DFT results

r²SCAN predicts that a (210)-oriented surface of tetragonal palladium monoselenide (P42/mbc, tetragonal) has a surface formation energy of 0.7 J m-2. r²SCAN gives a (120)-oriented surface of triclinic ZnNi9O10 (P-1, triclinic) a surface formation energy of 1.1 J m-2. r²SCAN gives a (110)-oriented surface of tetragonal LaPt3Si (P4mm, tetragonal) a surface formation energy of 1.3 J m-2. r²SCAN predicts that a (112)-oriented surface of orthorhombic MgNiGe (Pnma, orthorhombic) (ISPIN = 1) has a surface formation energy of 1.2 J m-2. r²SCAN predicts that the (100) surface of fcc Hg (Fm-3m) has a surface formation energy of 0.2 J m-2. r²SCAN gives the (02-21) surface of FeCo (R-3m) a surface formation energy of 2.5 J m-2. r²SCAN predicts that a (11-23)-oriented surface of hexagonal manganese monogermanide (P63/mmc, hexagonal) has a surface formation energy of 1.3 J m-2. r²SCAN predicts that a (213)-oriented surface of tetragonal Sc3TaH8 (I4/mmm, tetragonal) has a surface formation energy of 1.5 J m-2. r²SCAN+rVV10 gives a (010)-oriented surface of monoclinic NaNbS6 (Cc, monoclinic) a surface formation energy of 0.2 J m-2. LDA gives a (210)-oriented surface of A15 Mo3Ir a surface formation energy of 3.3 J m-2. r²SCAN gives a (11-20)-oriented surface of hexagonal Zr5NiSb3 (P63/mcm, hexagonal) (ISPIN = 1) a surface formation energy of 1.4 J m-2. r²SCAN gives the (10-1) surface of Hf2NiP (P21/m) (no spin) a surface formation energy of 1.9 J m-2. r²SCAN gives the (001) surface of RbAlP (C2/m) a surface formation energy of 0.2 J m-2. r²SCAN gives a (210)-oriented surface of tetragonal Nb3B2 (P4/mbm, tetragonal) a surface formation energy of 3.3 J m-2. r²SCAN predicts that a (150)-oriented surface of orthorhombic Tm2Ni3In5 (Cmc21, orthorhombic) (ISPIN = 1) has a surface formation energy of 1.2 J m-2. r²SCAN predicts that a (102)-oriented surface of tetragonal MnFe5 (P4/mmm, tetragonal) has a surface formation energy of 2.4 J m-2.